Simulation summary

Q: What does r²SCAN give for α-Na2MoO4 (uniaxial [001] strain of -1%)?
A: The low-frequency dielectric constant is 5.9.
In experiments on unstrained Na2MoO4 (α, Fd-3m), the static permittivity is 4.1 (ceramic, at 13.394 GHz, sintered at 660 °C).